Calculated properties

PdAu (space group No. 166), point defect $\mathrm{Pd_{Au}}^{0}$, 32-atom supercell under -0.5% (0001) biaxial strain ({111} of the parent cubic lattice) by DFT-PBE (remark: doubtful) → N(E) within ~0.4 eV of E$_{F}$ 0.683 states/eV per atom
La2Zn6Sn2Ge (space group Amm2) by DFT-r2SCAN → N(E) within ~0.4 eV of E$_{F}$ 0.187 states/eV per atom, alloy formation enthalpy from the P$\bar{6}$2m parent compounds La$_{2}$Zn$_{6}$Ge$_{3}$ and La$_{2}$Zn$_{6}$Sn$_{3}$ 7.610 meV/atom
L10 NiCu by DFT-PBE (remark: doubtful: the average over energy may be far from the value at the Fermi level itself, and can even change the other way) → N(E) within ~0.4 eV of E$_{F}$ 1.067 states/eV per atom
Hf$_{2}$Zr$_{2}$N$_{3}$ (space group No. 160), (0001) biaxial strain ε$_{∥}$ = -0.8%, ordered-cell indexing by DFT-PBE (remark: doubtful) → N(E) within ~0.4 eV of E$_{F}$ 0.442 states/eV per atom
NbMoN2 (space group P63/mmc) by DFT-PBE → N(E) within ~0.4 eV of E$_{F}$ 0.303 states/eV per atom
C14 YOs$_{2}$, point defect $\mathrm{Hf_{Y}}$, on 1 of 12 sublattice sites by DFT-PBEsol → N(E) within ~0.4 eV of E$_{F}$ 0.925 states/eV per atom
L10 PtMn, point defect $\mathrm{Pt_{Mn}}^{0}$, 32-site supercell by DFT-PBE → N(E) within ~0.4 eV of E$_{F}$ 0.544 states/eV per atom, spin polarization ratio near the Fermi energy 1.35 %, total spin moment per cell 3.353 μB, largest atomic spin magnetic moment 3.669 μB
Hf$_{2}$InC MAX phase, point defect $\mathrm{B_{C}}$, 25% B doping by DFT-PBE → N(E) within ~0.4 eV of E$_{F}$ 0.351 states/eV per atom